Relaxed structures from a DFT study of N on O's site at the threading edge (a-type) dislocation in ZnO (P63mc)

They can include metastable forms and reference structures, such as a clean host or a free molecule. Learned potentials proposed many of the starting structures, and made any amorphous part.

The defect in the dipole's cell (NO339Zn340, charge +1), relaxed in r2SCAN:
680
Lattice="27.3351 0 0 1.646 28.0585 -0.0001 0 0 10.4225" pbc="T T T"
Zn 6.252 9.176 0.002
Zn 7.686 12.104 0.001
Zn 21.23 22.722 0.004
Zn 24.711 22.845 0.004
Zn 21.438 19.725 0.158
O 6.231 9.222 1.944
O 9.17 9.272 1.937
O 10.782 12.012 1.949
O 24.4 14.181 1.949
O 22.863 16.956 1.931
O 25.816 17.24 1.945
O 24.137 20.016 1.909
O 19.604 0.188 1.981
O 22.983 0.186 1.978
O 16.21 0.294 1.978
O 26.397 0.284 1.977
O 2.52 0.47 1.978
O 12.785 0.48 1.98
O 5.962 0.642 1.984
O 9.362 0.646 1.985
O 17.93 2.944 1.975
O 21.299 2.893 1.974
O 24.677 2.924 1.973
O 0.756 3.039 1.975
O 14.536 3.074 1.976
O 4.212 3.244 1.982
O 11.104 3.283 1.984
O 7.665 3.456 2
O 22.974 5.634 1.969
O 16.309 5.744 1.971
O 19.644 5.652 1.969
O 26.322 5.695 1.969
O 2.375 5.844 1.973
O 12.937 5.909 1.975
O 5.83 6.139 1.99
O 9.485 6.205 1.993
O 21.327 8.443 1.963
O 18.15 8.522 1.963
O 24.516 8.468 1.962
O 27.669 8.601 1.962
O 15.027 8.686 1.963
O 3.388 8.826 1.958
O 11.998 8.898 1.956
O 19.792 11.329 1.959
O 22.892 11.283 1.959
O 25.977 11.398 1.958
O 16.738 11.514 1.962
O 1.66 11.641 1.957
O 13.729 11.733 1.958
O 4.606 11.956 1.951
O 7.684 12.12 1.955
O 21.349 14.128 1.951
O 18.334 14.337 1.958
O 27.399 14.452 1.953
O 15.334 14.575 1.958
O 3.047 14.735 1.957
O 12.337 14.799 1.957
O 6.117 14.909 1.96
O 9.251 14.928 1.96
O 19.911 17.146 1.954
O 16.94 17.412 1.955
O 1.466 17.531 1.959
O 13.916 17.604 1.96
O 4.54 17.699 1.961
O 10.824 17.728 1.962
O 7.679 17.762 1.962
N 21.596 20.146 1.989
O 18.731 20.213 1.957
O 27.075 20.309 1.952
O 15.635 20.381 1.962
O 2.859 20.455 1.958
O 6.052 20.536 1.962
O 9.27 20.549 1.964
O 12.475 20.494 1.964
O 21.149 22.825 1.988
O 24.665 22.786 2.004
O 17.712 22.974 1.976
O 28.173 23.039 1.977
O 4.253 23.2 1.971
O 14.317 23.157 1.972
O 7.619 23.272 1.97
O 10.965 23.257 1.971
O 22.933 25.506 1.987
O 19.533 25.579 1.984
O 26.338 25.582 1.985
O 2.471 25.78 1.976
O 16.108 25.755 1.978
O 5.907 25.939 1.976
O 12.693 25.925 1.977
O 9.304 25.988 1.977
Zn 22.899 21.702 2.534
Zn 19.603 2.068 2.594
Zn 22.994 2.067 2.593
Zn 16.204 2.176 2.593
Zn 26.407 2.168 2.592
Zn 2.526 2.354 2.594
Zn 12.776 2.366 2.594
Zn 5.981 2.534 2.597
Zn 9.35 2.539 2.598
Zn 17.957 4.815 2.594
Zn 21.305 4.764 2.594
Zn 24.659 4.795 2.594
Zn 0.708 4.91 2.594
Zn 14.59 4.946 2.594
Zn 4.151 5.113 2.6
Zn 11.162 5.155 2.601
Zn 7.665 5.356 2.607
Zn 19.717 7.513 2.6
Zn 22.928 7.496 2.599
Zn 16.539 7.596 2.599
Zn 26.13 7.55 2.599
Zn 1.937 7.668 2.599
Zn 13.435 7.724 2.598
Zn 4.966 7.857 2.599
Zn 10.432 7.906 2.597
Zn 21.328 10.295 2.602
Zn 24.471 10.319 2.601
Zn 18.205 10.374 2.602
Zn 15.154 10.54 2.599
Zn 27.569 10.451 2.599
Zn 3.251 10.677 2.593
Zn 12.149 10.747 2.591
Zn 6.191 11.054 2.61
Zn 9.206 11.098 2.607
Zn 22.893 13.123 2.602
Zn 19.774 13.17 2.601
Zn 25.993 13.243 2.596
Zn 16.746 13.368 2.596
Zn 1.659 13.495 2.592
Zn 13.75 13.591 2.592
Zn 4.64 13.801 2.602
Zn 10.754 13.854 2.602
Zn 7.691 13.959 2.61
Zn 21.326 15.953 2.593
Zn 24.441 16.01 2.591
Zn 18.323 16.185 2.597
Zn 27.415 16.302 2.593
Zn 15.353 16.435 2.593
Zn 3.063 16.588 2.599
Zn 12.328 16.652 2.599
Zn 6.129 16.761 2.604
Zn 9.242 16.78 2.604
Zn 22.868 18.742 2.623
Zn 20.102 18.98 2.607
Zn 25.712 19.084 2.577
Zn 17.114 19.269 2.586
Zn 1.352 19.391 2.591
Zn 14.019 19.464 2.592
Zn 4.477 19.56 2.594
Zn 7.664 19.625 2.596
Zn 10.857 19.59 2.595
Zn 19.402 22.023 2.561
Zn 26.477 22.109 2.566
Zn 15.973 22.231 2.581
Zn 2.581 22.31 2.58
Zn 5.952 22.403 2.587
Zn 9.288 22.417 2.59
Zn 12.618 22.359 2.587
Zn 21.219 24.682 2.591
Zn 24.646 24.677 2.585
Zn 17.78 24.855 2.586
Zn 28.118 24.915 2.588
Zn 14.36 25.035 2.589
Zn 4.226 25.077 2.589
Zn 7.617 25.146 2.592
Zn 10.983 25.131 2.592
Zn 22.941 27.393 2.593
Zn 19.529 27.463 2.593
Zn 26.355 27.473 2.591
Zn 16.102 27.641 2.591
Zn 2.478 27.664 2.59
Zn 5.924 27.823 2.592
Zn 12.683 27.81 2.593
Zn 9.309 27.869 2.596
Zn 7.716 8.377 2.774
O 21.329 15.949 4.547
O 24.449 16.005 4.547
O 25.709 19.101 4.541
O 19.603 2.084 4.582
O 22.993 2.085 4.581
O 16.205 2.191 4.583
O 26.408 2.195 4.58
O 2.526 2.381 4.584
O 12.775 2.387 4.586
O 5.977 2.543 4.593
O 9.352 2.545 4.593
O 17.959 4.83 4.576
O 21.305 4.78 4.575
O 24.658 4.815 4.575
O 0.707 4.934 4.577
O 14.592 4.963 4.579
O 4.155 5.136 4.588
O 11.155 5.176 4.59
O 7.66 5.327 4.61
O 19.718 7.521 4.567
O 22.928 7.506 4.567
O 16.542 7.6 4.566
O 26.13 7.56 4.565
O 1.94 7.676 4.562
O 13.439 7.725 4.562
O 4.968 7.862 4.558
O 10.448 7.906 4.555
O 7.732 8.075 4.609
O 21.328 10.298 4.566
O 24.476 10.322 4.565
O 18.201 10.372 4.566
O 27.579 10.447 4.564
O 15.146 10.531 4.566
O 3.264 10.675 4.561
O 12.141 10.745 4.56
O 6.217 10.999 4.559
O 9.188 11.048 4.555
O 22.896 13.123 4.562
O 19.769 13.166 4.562
O 26.004 13.236 4.559
O 16.735 13.355 4.563
O 1.673 13.487 4.562
O 13.737 13.579 4.563
O 4.659 13.774 4.563
O 10.737 13.83 4.562
O 7.692 13.93 4.564
O 18.318 16.169 4.559
O 27.413 16.3 4.561
O 15.346 16.419 4.565
O 3.072 16.57 4.566
O 12.318 16.634 4.567
O 6.134 16.744 4.568
O 9.238 16.764 4.568
O 22.884 18.735 4.551
O 20.006 18.958 4.556
O 17.086 19.255 4.559
O 1.359 19.373 4.565
O 14.007 19.449 4.568
O 4.48 19.547 4.569
O 7.663 19.616 4.57
O 10.853 19.579 4.57
O 22.972 21.717 4.634
O 19.391 21.996 4.592
O 26.504 22.108 4.582
O 15.972 22.228 4.582
O 2.588 22.311 4.577
O 5.953 22.407 4.576
O 9.288 22.421 4.576
O 12.618 22.36 4.578
O 21.228 24.644 4.605
O 24.656 24.7 4.591
O 17.782 24.865 4.585
O 28.12 24.935 4.582
O 14.362 25.048 4.582
O 4.225 25.095 4.58
O 10.984 25.144 4.58
O 7.617 25.161 4.58
O 22.938 27.4 4.59
O 19.533 27.465 4.59
O 26.357 27.498 4.585
O 2.479 27.691 4.582
O 16.102 27.66 4.585
O 5.922 27.843 4.584
O 12.684 27.826 4.585
O 9.309 27.885 4.586
Zn 19.604 0.202 5.202
Zn 22.981 0.204 5.201
Zn 16.215 0.306 5.199
Zn 26.397 0.311 5.196
Zn 2.52 0.495 5.196
Zn 12.785 0.5 5.197
Zn 5.962 0.652 5.198
Zn 9.364 0.655 5.199
Zn 21.298 2.907 5.198
Zn 24.675 2.94 5.195
Zn 17.93 2.956 5.197
Zn 0.756 3.058 5.193
Zn 14.537 3.087 5.194
Zn 4.214 3.261 5.193
Zn 11.101 3.3 5.193
Zn 7.666 3.436 5.198
Zn 22.974 5.638 5.193
Zn 16.305 5.743 5.187
Zn 19.643 5.654 5.194
Zn 26.324 5.698 5.188
Zn 2.386 5.845 5.177
Zn 12.921 5.905 5.174
Zn 5.863 6.153 5.162
Zn 9.438 6.235 5.154
Zn 21.327 8.436 5.201
Zn 18.153 8.511 5.2
Zn 24.515 8.46 5.2
Zn 27.666 8.588 5.199
Zn 15.034 8.67 5.198
Zn 3.38 8.818 5.199
Zn 12.017 8.889 5.197
Zn 6.253 9.175 5.213
Zn 9.17 9.231 5.207
Zn 19.788 11.315 5.207
Zn 22.895 11.272 5.208
Zn 25.984 11.386 5.204
Zn 16.733 11.499 5.202
Zn 1.665 11.631 5.2
Zn 13.728 11.722 5.2
Zn 4.621 11.934 5.202
Zn 10.774 11.993 5.201
Zn 7.686 12.104 5.212
Zn 21.344 14.115 5.21
Zn 24.415 14.168 5.205
Zn 18.319 14.319 5.201
Zn 27.412 14.446 5.198
Zn 15.321 14.562 5.199
Zn 3.063 14.72 5.202
Zn 12.325 14.786 5.203
Zn 6.124 14.902 5.209
Zn 9.248 14.922 5.209
Zn 22.872 16.922 5.213
Zn 19.901 17.117 5.198
Zn 25.819 17.256 5.193
Zn 16.926 17.404 5.2
Zn 1.478 17.522 5.203
Zn 13.906 17.596 5.205
Zn 4.546 17.696 5.208
Zn 10.819 17.727 5.209
Zn 7.679 17.764 5.209
Zn 24.166 20.07 5.219
Zn 18.66 20.233 5.203
Zn 27.1 20.316 5.204
Zn 15.611 20.387 5.203
Zn 2.866 20.463 5.206
Zn 6.053 20.546 5.205
Zn 12.468 20.501 5.205
Zn 9.268 20.558 5.206
Zn 21.195 22.764 5.225
Zn 24.704 22.831 5.216
Zn 17.72 22.997 5.208
Zn 28.178 23.066 5.201
Zn 4.253 23.222 5.2
Zn 14.321 23.176 5.202
Zn 7.618 23.29 5.201
Zn 10.966 23.273 5.201
Zn 22.932 25.512 5.208
Zn 19.548 25.575 5.205
Zn 26.342 25.611 5.2
Zn 2.471 25.809 5.198
Zn 16.111 25.775 5.199
Zn 12.694 25.943 5.199
Zn 5.907 25.96 5.198
Zn 9.304 26.005 5.199
Zn 21.525 19.918 5.266
O 9.17 9.271 7.148
O 19.605 0.186 7.191
O 22.982 0.186 7.19
O 16.216 0.287 7.191
O 26.399 0.289 7.187
O 2.521 0.472 7.189
O 12.787 0.479 7.191
O 5.963 0.642 7.195
O 9.363 0.646 7.196
O 17.93 2.943 7.186
O 21.298 2.893 7.185
O 24.676 2.924 7.184
O 0.757 3.041 7.186
O 14.538 3.072 7.188
O 4.212 3.244 7.194
O 11.105 3.283 7.196
O 7.665 3.456 7.211
O 22.974 5.635 7.18
O 16.31 5.743 7.182
O 19.644 5.652 7.181
O 26.321 5.696 7.181
O 2.375 5.845 7.185
O 12.938 5.907 7.186
O 5.83 6.139 7.202
O 9.486 6.205 7.204
O 21.327 8.444 7.174
O 18.15 8.523 7.175
O 24.516 8.47 7.174
O 27.668 8.602 7.173
O 15.026 8.685 7.174
O 3.388 8.827 7.17
O 11.998 8.896 7.167
O 6.231 9.222 7.155
O 19.792 11.33 7.171
O 22.893 11.287 7.17
O 25.976 11.402 7.17
O 16.737 11.512 7.172
O 1.659 11.643 7.169
O 13.728 11.732 7.17
O 4.605 11.956 7.162
O 10.781 12.011 7.16
O 7.683 12.119 7.166
O 21.349 14.137 7.165
O 24.402 14.19 7.162
O 18.33 14.333 7.167
O 27.396 14.459 7.166
O 15.332 14.573 7.169
O 3.047 14.734 7.168
O 12.336 14.798 7.168
O 6.116 14.908 7.171
O 9.251 14.928 7.171
O 22.862 16.961 7.155
O 19.906 17.133 7.154
O 25.811 17.263 7.157
O 16.932 17.412 7.17
O 1.468 17.531 7.169
O 13.911 17.603 7.171
O 4.539 17.698 7.172
O 10.821 17.728 7.173
O 7.678 17.762 7.174
O 21.499 20.049 7.163
O 24.159 20.1 7.158
O 18.649 20.236 7.163
O 27.094 20.314 7.165
O 15.604 20.387 7.169
O 2.865 20.455 7.171
O 6.053 20.536 7.173
O 9.267 20.55 7.174
O 12.463 20.497 7.173
O 21.206 22.766 7.214
O 24.708 22.824 7.195
O 17.723 22.978 7.194
O 28.183 23.045 7.185
O 4.256 23.202 7.181
O 14.32 23.159 7.185
O 7.62 23.273 7.181
O 10.965 23.258 7.182
O 22.935 25.502 7.201
O 19.55 25.56 7.198
O 26.347 25.595 7.192
O 2.474 25.784 7.187
O 16.113 25.754 7.19
O 5.909 25.94 7.187
O 12.694 25.926 7.188
O 9.305 25.989 7.188
Zn 22.96 21.72 7.739
Zn 19.603 2.066 7.805
Zn 22.993 2.067 7.804
Zn 16.206 2.171 7.804
Zn 26.408 2.171 7.803
Zn 2.526 2.355 7.805
Zn 12.777 2.366 7.806
Zn 5.981 2.534 7.809
Zn 9.35 2.539 7.809
Zn 17.958 4.814 7.806
Zn 21.305 4.764 7.806
Zn 24.659 4.796 7.805
Zn 0.708 4.912 7.805
Zn 14.591 4.944 7.805
Zn 4.151 5.113 7.811
Zn 11.163 5.154 7.812
Zn 7.665 5.356 7.819
Zn 19.717 7.513 7.811
Zn 22.928 7.497 7.81
Zn 16.54 7.596 7.81
Zn 26.13 7.551 7.81
Zn 1.937 7.67 7.81
Zn 13.435 7.723 7.809
Zn 4.966 7.857 7.811
Zn 10.432 7.905 7.809
Zn 21.329 10.297 7.813
Zn 24.471 10.321 7.812
Zn 18.206 10.375 7.813
Zn 15.153 10.539 7.81
Zn 27.568 10.453 7.811
Zn 3.249 10.678 7.805
Zn 12.148 10.746 7.803
Zn 6.19 11.054 7.821
Zn 9.206 11.097 7.818
Zn 22.894 13.129 7.81
Zn 19.775 13.173 7.81
Zn 25.991 13.247 7.807
Zn 16.744 13.365 7.807
Zn 1.657 13.499 7.804
Zn 13.748 13.589 7.804
Zn 4.639 13.8 7.813
Zn 10.752 13.853 7.813
Zn 7.69 13.958 7.821
Zn 21.325 15.964 7.815
Zn 24.443 16.022 7.804
Zn 18.318 16.181 7.801
Zn 27.408 16.312 7.802
Zn 15.346 16.431 7.804
Zn 3.063 16.587 7.81
Zn 12.324 16.65 7.81
Zn 6.129 16.76 7.815
Zn 9.24 16.779 7.815
Zn 22.85 18.781 7.761
Zn 20.001 18.976 7.778
Zn 25.708 19.109 7.804
Zn 17.07 19.269 7.809
Zn 1.36 19.389 7.807
Zn 14 19.463 7.805
Zn 4.481 19.559 7.807
Zn 7.663 19.624 7.808
Zn 10.851 19.589 7.807
Zn 19.416 21.99 7.772
Zn 26.49 22.113 7.776
Zn 15.98 22.229 7.787
Zn 2.585 22.311 7.791
Zn 5.953 22.403 7.798
Zn 9.289 22.418 7.801
Zn 12.62 22.36 7.798
Zn 21.234 24.649 7.807
Zn 24.659 24.696 7.804
Zn 17.785 24.854 7.801
Zn 28.121 24.919 7.799
Zn 14.363 25.036 7.801
Zn 4.227 25.078 7.8
Zn 7.617 25.147 7.803
Zn 10.984 25.132 7.804
Zn 19.535 27.45 7.805
Zn 22.939 27.39 7.806
Zn 26.358 27.481 7.803
Zn 16.104 27.64 7.803
Zn 2.479 27.667 7.802
Zn 5.924 27.824 7.803
Zn 12.684 27.811 7.804
Zn 9.309 27.87 7.807
Zn 7.716 8.377 7.985
O 22.828 18.745 9.705
O 19.947 18.909 9.727
O 19.602 2.082 9.794
O 22.993 2.085 9.792
O 16.206 2.188 9.794
O 26.409 2.197 9.791
O 2.527 2.382 9.795
O 12.775 2.386 9.797
O 5.978 2.544 9.804
O 9.352 2.546 9.804
O 17.959 4.83 9.787
O 21.305 4.78 9.786
O 24.658 4.815 9.786
O 0.708 4.935 9.788
O 14.592 4.961 9.79
O 4.155 5.137 9.799
O 11.155 5.176 9.802
O 7.66 5.327 9.821
O 19.718 7.52 9.778
O 22.928 7.506 9.778
O 16.542 7.599 9.777
O 26.131 7.56 9.776
O 1.94 7.677 9.773
O 13.438 7.724 9.773
O 4.968 7.863 9.769
O 10.447 7.906 9.766
O 7.731 8.075 9.821
O 21.329 10.297 9.777
O 24.476 10.321 9.776
O 18.2 10.369 9.777
O 27.578 10.448 9.775
O 15.144 10.529 9.777
O 3.263 10.676 9.773
O 12.139 10.745 9.772
O 6.216 10.999 9.771
O 9.188 11.048 9.766
O 22.897 13.121 9.771
O 19.767 13.162 9.772
O 26.003 13.238 9.77
O 16.727 13.348 9.774
O 1.67 13.489 9.773
O 13.734 13.578 9.775
O 4.658 13.775 9.774
O 10.736 13.83 9.773
O 7.691 13.93 9.775
O 21.325 15.945 9.769
O 24.447 16.008 9.76
O 18.297 16.15 9.765
O 27.406 16.305 9.77
O 15.338 16.418 9.776
O 3.068 16.571 9.777
O 12.315 16.634 9.778
O 6.131 16.744 9.779
O 9.235 16.764 9.779
O 25.669 19.113 9.767
O 17.072 19.257 9.784
O 1.344 19.374 9.781
O 14.001 19.45 9.782
O 4.475 19.547 9.781
O 7.66 19.616 9.782
O 10.85 19.58 9.782
O 23.053 21.792 9.793
O 19.392 21.986 9.798
O 26.514 22.118 9.795
O 15.971 22.229 9.791
O 2.591 22.311 9.788
O 5.953 22.406 9.787
O 9.288 22.421 9.787
O 12.618 22.361 9.788
O 21.234 24.625 9.813
O 24.668 24.719 9.81
O 17.784 24.865 9.799
O 28.125 24.939 9.795
O 14.363 25.049 9.793
O 4.227 25.095 9.791
O 10.984 25.145 9.792
O 7.617 25.161 9.791
O 22.936 27.399 9.802
O 19.535 27.458 9.8
O 26.361 27.505 9.797
O 2.48 27.693 9.793
O 16.103 27.659 9.796
O 5.923 27.843 9.795
O 12.685 27.826 9.796
O 9.309 27.886 9.797
Zn 19.603 0.201 10.414
Zn 22.98 0.202 10.41
Zn 16.218 0.302 10.408
Zn 26.4 0.314 10.408
Zn 2.522 0.496 10.408
Zn 12.786 0.499 10.408
Zn 5.963 0.653 10.41
Zn 9.364 0.655 10.41
Zn 21.297 2.906 10.409
Zn 24.675 2.94 10.406
Zn 17.929 2.955 10.408
Zn 0.757 3.06 10.404
Zn 14.538 3.085 10.405
Zn 4.215 3.262 10.405
Zn 11.101 3.3 10.404
Zn 7.666 3.436 10.409
Zn 22.973 5.638 10.405
Zn 16.305 5.742 10.399
Zn 19.643 5.653 10.405
Zn 26.324 5.698 10.399
Zn 2.387 5.846 10.388
Zn 12.921 5.904 10.385
Zn 5.864 6.154 10.373
Zn 9.438 6.235 10.366
Zn 21.327 8.435 10.412
Zn 18.152 8.51 10.411
Zn 24.516 8.46 10.411
Zn 27.666 8.589 10.41
Zn 15.033 8.668 10.41
Zn 3.379 8.819 10.41
Zn 12.017 8.889 10.409
Zn 9.169 9.231 10.419
Zn 19.787 11.312 10.417
Zn 22.895 11.271 10.418
Zn 25.984 11.387 10.415
Zn 16.73 11.493 10.414
Zn 1.664 11.633 10.41
Zn 13.727 11.721 10.411
Zn 4.62 11.935 10.413
Zn 10.773 11.993 10.413
Zn 21.345 14.108 10.419
Zn 24.412 14.17 10.415
Zn 18.312 14.305 10.415
Zn 27.409 14.451 10.407
Zn 15.319 14.561 10.41
Zn 3.061 14.721 10.414
Zn 12.323 14.786 10.415
Zn 6.122 14.902 10.421
Zn 9.246 14.922 10.421
Zn 22.874 16.939 10.402
Zn 19.874 17.081 10.418
Zn 25.813 17.267 10.403
Zn 16.919 17.401 10.409
Zn 1.474 17.522 10.415
Zn 13.901 17.596 10.418
Zn 4.543 17.696 10.42
Zn 10.816 17.727 10.42
Zn 7.677 17.763 10.421
Zn 24.092 20.103 10.375
Zn 18.655 20.232 10.406
Zn 27.077 20.317 10.411
Zn 15.6 20.394 10.418
Zn 2.858 20.462 10.415
Zn 6.049 20.545 10.417
Zn 12.463 20.503 10.418
Zn 9.265 20.559 10.418
Zn 17.727 22.993 10.409
Zn 28.183 23.069 10.413
Zn 4.254 23.222 10.411
Zn 14.321 23.177 10.411
Zn 7.618 23.29 10.412
Zn 10.966 23.274 10.412
Zn 22.929 25.507 10.416
Zn 19.559 25.563 10.413
Zn 26.351 25.62 10.415
Zn 2.475 25.811 10.41
Zn 16.113 25.774 10.41
Zn 12.694 25.944 10.41
Zn 5.909 25.961 10.41
Zn 9.305 26.005 10.411
